Calculated properties

compound  symmetry  case  functional  remark  result
a free-standing (111) film of 5 cation layers cut from cubic P-43m HfO2  -  at -6% biaxial strain, bare, held to its symmetry  r²SCAN+rVV10  not checked against measurements; keeps its phase only while its symmetry is held  projection of the mid-slab polar displacement onto its bulk direction, normalized by the bulk magnitude 12 %
cubic nickel monoaluminide (NiAl)  Pm3̄m  step along [011] on the Al-terminated (100) surface, unreconstructed, one layer high, from the vicinal (2 -1 1) surface with terraces 4.0 Å wide, third lowest-energy edge termination in PBEsol at midway chemical potentials, whose least coordinated atom is Al with 4 neighbours, with 1 more Al atom per period than the crystal and its terraces would have  LDA on rescaled PBEsol geometries  such dipoles came out smaller than the few measured ones  step dipole moment per repeat unit (positive when it reduces the work function) -0.205 D
the reaction CH3C(CH3)NCCH2* → CH3C(CH2)NCCH2* + H* on Si-terminated CoSi2(111)  -  -  r²SCAN+rVV10//rev-vdW-DF2  the same calculation in rev-vdW-DF2 missed its lab check  activation energy from the adsorbed reactant 0.79 eV
H-covered Si(001)-2×1, with its top two layers of Ge  -  reaction H* + H* → H2(g) (recombinative desorption) at the two atoms of one dimer (Ge-H and Ge-H), 2.36 nm² cell  r²SCAN+rVV10  other bonds change too; the surface rearranged as it relaxed  zero-point energy correction to the activation energy -0.12 eV; zero-point correction to ΔE_rxn, to the separated products -0.14 eV
cubic elemental tantalum (Ta)  Im3̄m  stretched along [100] with all other stress components relaxed to a constant 8 GPa hydrostatic pressure, stress and strain in excess of their hydrostatic values  r2SCAN  -  ε_trans along [010] at ε_axial = +15% -5.0 %; ε_trans along [010] at ε_axial = +16.5% -5.4 %; ε_trans along [010] at ε_axial = +17.5% -5.8 %; ε_trans along [010] at ε_axial = +18.1% -6.0 %; ε_trans along [010] at ε_axial = +18.8% -6.2 %; ε_trans along [010] at ε_axial = +20% -6.7 %
gaseous [Ge(OEt)2]2  -  -  PBE0-D3(BJ)  -  shortest Ge-O bond in the coordination sphere of the central atom 1.791 Å; maximum centre–ligand Ge–O bond distance 2.009 Å; intrinsic atomic orbital charge on the central Ge 0.79 e; Bader charge of the central Ge atom 1.33 e; M–M distance, where M is the central atom 3.173 Å
gas-phase dissociative ionization e⁻ + InMe3(NCMe) → InMe2(NCMe) + CH3⁺ + 2 e⁻  -  NCMe: acetonitrile  B2GP-PLYP-D3(BJ)//ωB97X-D3(BJ)  not checked against measurements  thermodynamic threshold energy at 0 K 12.53 eV
cubic ruthenium monoaluminide (RuAl)  Pm3̄m  freestanding NW (wire axis ∥ [111], D = 1.33 nm), 54 atoms per unit cell, composition Al₂₇Ru₂₇  r2SCAN  magnetic here, unlike the bulk, perhaps spuriously; functionals differ widely on its moments  DOS at EF 0.785 states/(eV atom)